DFT results

Task: estimate the optB86b-vdW result for the (010) surface of YB2C in Pbam (3.4 Å film).
Answer: mean density of states in a window of roughly ±0.2 eV centred on E$_{F}$ 0.492 states/eV per atom

Task: estimate the HISS result for BaNiAuP in P4/nmm.
Answer: mean density of states in a window of roughly ±0.2 eV centred on E$_{F}$ 0.503 states/eV per atom

Q: What does r2SCAN meta-GGA give for cobalt monosilicide in No. 14?
A: The mean density of states in a window of roughly ±0.2 eV centred on E$_{F}$ is 0.142 states/eV per atom.

Q: What does HSE06 hybrid DFT give for the Cu$_{3}$ScY$_{2}$(101) surface in No. 123 (15.9 Å film)?
A: The mean density of states in a window of roughly ±0.2 eV centred on E$_{F}$ is 0.567 states/eV per atom.

Task: estimate the TM result for the (11-20) surface of La2SbSe in R-3m (4.4 Å film) (remark: doubtful).
Answer: mean density of states in a window of roughly ±0.2 eV centred on E$_{F}$ 0.740 states/eV per atom

Task: estimate the r2SCAN meta-GGA result for the MoW$_{2}$Nb$_{2}$Ta(010) surface in No. 38 (4.5 Å film).
Answer: mean density of states in a window of roughly ±0.2 eV centred on E$_{F}$ 1.173 states/eV per atom

Task: estimate the r2SCAN meta-GGA result for the SnNbHf(100) surface in No. 139 (8.0 Å film).
Answer: mean density of states in a window of roughly ±0.2 eV centred on E$_{F}$ 1.121 states/eV per atom

Q: What does HSE06 hybrid DFT give for a (100) thin film of platinum monoboride (about 8 Å thick)?
A: The mean density of states in a window of roughly ±0.2 eV centred on E$_{F}$ is 0.403 states/eV per atom.

Task: estimate the optB86b-vdW result for a 2D form of ZrSeTe in No. 186 (1 layer).
Answer: mean density of states in a window of roughly ±0.2 eV centred on E$_{F}$ 0.253 states/eV per atom

Task: estimate the HSEsol result for the Ga$_{3}$NiY$_{3}$Si$_{2}$(10-10) surface in No. 189 (5.9 Å film).
Answer: mean density of states in a window of roughly ±0.2 eV centred on E$_{F}$ 0.236 states/eV per atom

Q: What does DFT (PBEsol) give for the La$_{3}$B$_{2}$N$_{4}$(100) surface in No. 71 (7.2 Å film)?
A: The mean density of states in a window of roughly ±0.2 eV centred on E$_{F}$ is 0.353 states/eV per atom.

Task: estimate the r2SCAN+D3(BJ) result for the Ru$_{2}$Si(010) surface in No. 62 (8.0 Å film).
Answer: mean density of states in a window of roughly ±0.2 eV centred on E$_{F}$ 0.679 states/eV per atom

Q: What does r2SCAN+rVV10 give for a 2D form of SnTiSe$_{2}$Te$_{2}$ in No. 10 (2 layers) (remark: doubtful: the k-mesh, or the interpolation on it, may be too coarse)?
A: The mean density of states in a window of roughly ±0.2 eV centred on E$_{F}$ is 0.273 states/eV per atom.

Q: What does r2SCAN+rVV10 give for a 2D form of Zr$_{2}$HfSTe$_{5}$ in No. 8 (1 layer)?
A: The mean density of states in a window of roughly ±0.2 eV centred on E$_{F}$ is 0.198 states/eV per atom.

Task: estimate the r2SCAN-L result for the ordered TiTa$_{0.5}$Nb$_{1.5}$(001) surface in No. 2 (13.8 Å film).
Answer: mean density of states in a window of roughly ±0.2 eV centred on E$_{F}$ 1.542 states/eV per atom

Task: estimate the r2SCAN meta-GGA result for SnIn$_{6}$Ba$_{2}$ in No. 164.
Answer: mean density of states in a window of roughly ±0.2 eV centred on E$_{F}$ 0.471 states/eV per atom

Task: estimate the OFR2 result for a (11-20) thin film of SnGa$_{2}$Au$_{2}$Sr (about 9 Å thick).
Answer: mean density of states in a window of roughly ±0.2 eV centred on E$_{F}$ 0.432 states/eV per atom

Q: What does r2SCAN meta-GGA give for TlFe$_{2}$S$_{2}$ in No. 139?
A: The mean density of states in a window of roughly ±0.2 eV centred on E$_{F}$ is 0.314 states/eV per atom.

Task: estimate the r2SCAN+SOC result for the In$_{2}$AuPd(10-10) surface in No. 164 (14.5 Å film).
Answer: mean density of states in a window of roughly ±0.2 eV centred on E$_{F}$ 0.357 states/eV per atom

Q: What does r2SCAN meta-GGA give for the Sn$_{3}$Cu$_{2}$Au(10-10) surface in No. 164 (10.9 Å film)?
A: The mean density of states in a window of roughly ±0.2 eV centred on E$_{F}$ is 0.421 states/eV per atom.

Task: estimate the HISS result for a (010) thin film of TaHf$_{5}$C$_{6}$ (about 15 Å thick ({110} on the underlying cubic axes), with Ge for the outermost C).
Answer: mean density of states in a window of roughly ±0.2 eV centred on E$_{F}$ 0.231 states/eV per atom

Task: estimate the DFT (PBEsol) result for MoScO$_{2}$ in No. 166.
Answer: mean density of states in a window of roughly ±0.2 eV centred on E$_{F}$ 0.470 states/eV per atom and average band velocity magnitude at E$_{F}$ 4.794 10⁵ m/s

Task: estimate the DFT-LDA result for a (010) thin film of Al$_{5}$Fe$_{6}$Mn (about 12 Å thick ({110} on the underlying cubic axes), with Ga for the outermost Al).
Answer: mean density of states in a window of roughly ±0.2 eV centred on E$_{F}$ 1.181 states/eV per atom, spin polarization near the Fermi level -12.52 % and maximum site-projected spin moment 1.886 Bohr magnetons

Task: estimate the DFT (PBEsol) result for the FeMn$_{2}$(100) surface in No. 12 (17.3 Å film).
Answer: mean density of states in a window of roughly ±0.2 eV centred on E$_{F}$ 1.206 states/eV per atom